First-principles data

When monoclinic SnGe2Si2C in #8 is calculated with r²SCAN, the mass density is 4.825 g/cc, the average nearest-neighbor distance ⟨d_NN⟩ is 2.175 Å, the unit-cell parameter a is 12.68 Å, the b is 3.685 Å, the cell length c is 5.391 Å and the angle β between the conventional lattice vectors a and c is 114.9 °.

When the (110) surface of Ni3Te2Se4 in C2/m (7.2 Å film) is calculated with HSE06, the electron work function is 5.4 eV.

We ran LDA (VWN) on a (001)-oriented surface of monoclinic Pd3AuCu in #15 (slab thickness = 4.5 Å) (remark: doubtful: it includes the strain energy of another functional's geometry) and found that its E_surf is 1.8 J/m².

We ran HSE06 on a neutral Se-on-S antisite (Se_S) (site 2 of 2) in monoclinic Pb7S3Se4 in #12 (cell size N_atoms = 42) and found that its average nearest-neighbor outward relaxation at the defect site is 0.058 Å and its maximum host-atom displacement is 0.059 Å.

We ran HSE06 on the (11-20) surface of Li2YO6I in R-3 (7.7 Å film) and found that its EA is 4.6 eV.

When tetragonal Cr2Pd4AgAu in #139 is calculated with r²SCAN, the isotropic Poisson ratio (VRH) is 0.324, the polycrystalline longitudinal sound velocity is 4.505 km s⁻¹, the transverse acoustic velocity v_T in polycrystalline form is 2.299 km s⁻¹ and the elastic Debye temperature θ_D is 308.1 K.

We ran r2SCAN+rVV10 on a neutral S vacancy (V_S) (site 2 of 4) in trigonal SnPt2S4Se2 in #156 (36-atom cell, chemical potentials of the pure elements) (remark: doubtful: it includes the strain energy of another functional's geometry) and found that its energy of formation is 2.2 eV.

We ran HSE06 on a neutral N vacancy (V_N) (site 4 of 6) in monoclinic Ga4N3As in #6 (cell size N_atoms = 32) and found that its DOS near E_F (about ±0.4 eV) is 0.092 states/eV per atom.